Computed values

1. bare Cu(111), ordered monolayer of the carboxylic acid C12H22O2 (R-COOH → RCOO* + ½ H2, R = undec-10-enyl), 3.64 molecules per nm², 1 per cell: rev-vdW-DF2 (remark: this kind of calculation missed its lab check; such tilts were far too large) inclination of the molecular tails to the surface normal 50 deg
2. h-BN (space group P6₃/mmc), vacancy–vacancy defect pair (V_B–V_N), at the measured lattice, charge 0: DFT (r2SCAN) (remark: such values missed their lab check) N 1s binding energy shift from the defect-free crystal in the initial-state approximation, for one atom 1.8 Å from the defect centre (lower value of 2 site types at this distance) 1.77 eV, N 1s BE(defective) − BE(pristine), initial state only, single atom, higher-valued of 2 kinds of site at 1.8 Å from the defect centre 1.83 eV, initial-state chemical shift of the N 1s binding energy with respect to the defect-free host, averaged over 2 atoms located 2.3 Å from the center of the defect 0.52 eV, initial-state chemical shift of the N 1s binding energy with respect to the defect-free host, averaged over 2 atoms located 3.2 Å from the center of the defect -0.22 eV, initial-state ΔBE(N 1s) vs. defect-free crystal (single atom at r = 3.8 Å from defect center) -0.43 eV
3. AlN, layered hexagonal, buckling suppressed by constraint, Zr dopant on 18.8% and compensating V_cation on 6.25% of cation sites, stress-free, one quasi-random Al36Zr9N48 cell: HSE06 on r2SCAN+rVV10 geometries (remark: not checked against measurements) energy relative to the wurtzite phase 98.8 meV per formula unit
4. hydrogenated amorphous silicon carbide (SiC:H) with 42% H (modelled as Si40C44H60), reaction Si-CH3 + HCl → Si-Cl + CH4 of one molecule with one Si-CH3 bond, at one 1.89 Å bond picked as typical, with the attacked Si bonded to 3 C and 1 Si, and the leaving C to 3 H and 1 Si at angles of 107°, 107° and 119° to the bond: r2SCAN on r2SCAN+rVV10 geometries (remark: the same calculation in r2SCAN+rVV10 missed its lab check on reaction energies; the glass is a bond-switching model) E_products − E_reactants (free molecule and empty glass as reactants, byproduct removed to the gas phase) -1.30 eV
5. Re adatom on a free-standing 1H-TaS₂ monolayer containing a single top-layer S vacancy: rev-vdW-DF2 (remark: not checked against measurements) through-sheet diffusion barrier from above, starting at the landing site 2.17 eV, activation energy for passing through the sheet from below, starting from the landing site 2.28 eV
6. amorphous phase of In-Ga-Zn-O with 1:4:1 cation stoichiometry, Ga atom (with a share of the trapped electrons; neighbours O at 1.91, 1.99, 2.05 and 2.06 Å; nearest metal Ga at 2.51 Å; 1.42 Å from the defect) at an O vacancy (charge 0; the missing O was bonded to 3 Ga; nearest metals Ga at 1.4 Å, Ga at 1.6 Å, Ga at 2.1 Å, Ga at 2.8 Å and Ga at 3.4 Å): DFT (r2SCAN) (remark: a learned potential made the glass) number of s electrons gained within the atom's sphere on introducing the defect 0.11
7. a 6-atom Pt cluster on monolayer WS2, unreacted with the surface: r2SCAN+rVV10 (remark: this method missed its lab check) energy of the heaped or upright form less the flat-lying form -1.50 eV
8. Al on Hf's site in a stack of monoclinic HfO2(001) between TiN(111) electrodes, 3.1 Å from the electrode's outer plane at interface 1, in the monoclinic HfO2, at a site bonded to 6 O, 6.3×10¹³ per cm²: LAK (remark: one site in one model; only its sign was checked against measurements) ΔΦe, positive for increasing effective work function 0.01 eV
9. isolated slab with 6 metal-atom layers built from bulk antipolar Pbca HfO₂ in the (100) orientation, indexed on a 10.0 × 5.2 × 5.0 Å cell, with 2 HF taken up on each face per 26 Å² cell: one-shot HSE06 on r2SCAN+rVV10 orbitals and geometries (remark: not checked against measurements; sensitive to the arrangement of H; the k-mesh can miss a band edge) E_vac − E_CBM(bulk) averaged over both faces 2.69 eV
10. homogeneous gas reaction in which Rh(CH₂CHCH₂)(CO)₂ oxidatively adds NH₃ to afford RhH(CH₂CHCH₂)(NH₂)(CO)₂: transition-state theory with Eckart tunneling on r2SCAN-D4//ωB97X-D3(BJ) (remark: the same calculation in ωB97M-V missed its lab check on rates; may be far slower at low pressure) log10 of the high-pressure-limit rate constant (cm³ molecule⁻¹ s⁻¹) at 100 °C -34.2, log10 of the high-pressure-limit rate constant (cm³ molecule⁻¹ s⁻¹) at 200 °C -29.8, log10 of the high-pressure-limit rate constant (cm³ molecule⁻¹ s⁻¹) at 300 °C -26.9, log10 of the high-pressure-limit rate constant (cm³ molecule⁻¹ s⁻¹) at 400 °C -24.8
11. rutile TiO2 (space group P42/mnm), Al on Ti's site, charge +1, spin 1, about Cs symmetry, nucleus: O with 3 Ti at 1.92 to 2.04 Å, 2.75 Å from the atom with the most spin, mean of 2 alike: hybrid DFT (HSE06) ¹⁷O A-tensor eigenvalue of smallest magnitude -0.74 MHz, ¹⁷O HFC principal value Aii (second largest in magnitude) -7.22 MHz, ¹⁷O A-tensor eigenvalue of largest magnitude -8.42 MHz, core-polarization contribution to the ¹⁷O isotropic hyperfine coupling constant 3.70 MHz
12. sapphire (Al₂O₃), Agᵢ migration, path: the lowest for long-range travel within one plane, charge +1: hybrid DFT (HSE06) (remark: a rival form or path lies close; not checked against measurements) minimum eigenvalue of ΔPij = Pij(saddle) − ⟨Pij(ground state)⟩, averaged over orientations, P being the elastic dipole tensor (positive for expansion) -7.4 eV, intermediate principal value of the saddle-point elastic dipole tensor relative to the orientation-averaged ground state (positive = expansive) -3.2 eV, maximum eigenvalue of the elastic dipole difference P_saddle − ⟨Pgs⟩, with ⟨ ⟩ the average over orientations (positive = expansive) 9.2 eV
13. antipolar Pbca ZrO₂ co-doped with 3.12% La and 3.12% Al on the cation sublattice and charge-compensated by 1.56% vacancies on the O sublattice, stress-free, one quasi-random Zr30LaAlO63 cell: HSE06 on r2SCAN+rVV10 geometries (remark: not checked against measurements) relative energy (polar Pca2_1 phase = 0) -10.9 meV per formula unit
14. tungsten-doped tetragonal Hf₀.₅Zr₀.₅O₂ (P42/nmc), 6.25% of cation sites occupied by W, with compensating vacancies on 3.12% of cation sites, stress-free, one quasi-random Zr15Hf14W2O64 cell: r2SCAN+rVV10 (remark: the tetragonal cell is distorted, and is tetragonal only on average) average AIM (Bader) charge of W 3.12 e, average AIM (Bader) charge of Hf 2.74 e, average AIM (Bader) charge of Zr 2.69 e, average AIM (Bader) charge of O -1.33 e
15. the gas-phase reaction WOCl4 → WOCl3 + Cl: a collision-limit estimate on ωB97M-V//PBE0-D3(BJ) (remark: not checked against measurements) log10 of the upper limit to the high-pressure-limit rate constant (s⁻¹) at 200 °C -11.5, log10 of the upper limit to the high-pressure-limit rate constant (s⁻¹) at 300 °C -6.4, log10 of the upper limit to the high-pressure-limit rate constant (s⁻¹) at 400 °C -2.8
16. GaN (P63mc) at a doping level of 1.2×10²¹ cm⁻³ (2.78% substitution of Ga by Sn), periodic array of neutral dopants, at the undoped r2SCAN lattice, no spin-orbit coupling: TASK on r2SCAN geometries (remark: not checked against measurements) VBM energy of the doped crystal relative to the pristine VBM, after alignment at the host cores -0.045 eV, fraction of spectral weight preserved at the valence band edge 99 %, fraction of the valence band edge state on tin 0.3 %, energy shift of the bottom of the conduction band on doping, with the cores of the host atoms lined up -0.214 eV, spectral weight retained by the conduction band edge 96 %, Sn-projected weight of the conduction-band edge 4.1 %
17. AlCl₂I* on Al/Rh-terminated RhAl(110): optB88-vdW//rev-vdW-DF2 (remark: the same calculation in rev-vdW-DF2 missed its lab check on binding energies; a pose with a barely broken bond is lower; some starts fell apart, so it may be short-lived) harmonic Gibbs free energy of adsorption at 10 Pa and 200 °C -1.06 eV, harmonic Gibbs free energy of adsorption at 10 Pa and 300 °C -0.80 eV, harmonic Gibbs free energy of adsorption at 10 Pa and 400 °C -0.55 eV
18. delta-Ni₅Ga₃, r2SCAN structure, axes c < a < b: DFT (PBEsol) average Fermi velocity 4.23 ×10⁵ m/s
19. bare NiAl(110), reaction MoO2Cl2 → MoO2Cl* + Cl*, 0.92 nm² cell: RPBE//r2SCAN+rVV10 (remark: r2SCAN+rVV10 missed its lab check on barriers; a higher saddle may lie on the way; a structure isn't fully relaxed) barrier height measured from the adsorbed state 0.07 eV
20. 1T-HfS₂ monolayer, free-standing, with one top-side S point vacancy and one Sb atom, at the transition state for passing through: r2SCAN+rVV10 (remark: the spin state depends on the k-mesh) Sb magnetic moment (Hirshfeld) 0.00 μB, net spin moment 1 μB
21. CoCl2(10-14), ligand transfer Cl* + Zn(C2H5)2 → C2H5* + ZnCl(C2H5), which hands C2H5 to a top Co atom (originally bonded to 5 Cl), 1.49 nm² cell: HSE06-D3(BJ)//r2SCAN+rVV10 (remark: r2SCAN+rVV10 missed its lab check on barriers; a lower path may exist; a spin crossing wasn't calculated; its electronic state is in doubt) Ea,rev (from the adsorbed products) -0.41 eV, effective barrier including desorption, defined as the largest rise from any state to a later state 2.61 eV
22. gas-phase ion-pair formation e⁻ + AlMe2(NH2) → AlMe2⁺ + NH2⁻ + e⁻: CCSD(T)//ωB97X-D3(BJ) (remark: not checked against measurements) minimum energy thermochemically required for the reaction at 0 K 10.16 eV
23. W in place of Hf at the 180° domain wall on (010) in polar orthorhombic (Pca21) Hf0.5Zr0.5O2, with the tetragonal pattern reversed and the polar layers in register, which is locally Pbca, cations ordered in planes that alternate along c, charge +2, defect at (0, 0, 0) of the non-polar parent's cell, one defect per 53 Å² of wall: r2SCAN on r2SCAN+rVV10 geometries (remark: not checked against measurements; uncorrected for its images' field, which can attract the wall) domain-wall binding energy of the defect (positive = bound) -0.010 eV, magnitude of ΔE between the domains on either side of the wall 0.000 eV
24. surface reaction HCOOH_ads → CHOH_ads + O_ads on Mo(110) with 10.7 × 10¹⁴ cm⁻² of preadsorbed O, 1.12 nm² cell: rev-vdW-DF2 (remark: not checked against measurements; the layer rearranges into a lower form than its reference; the layer has a lower arrangement that the search missed) energy of reaction with all species adsorbed separately -1.02 eV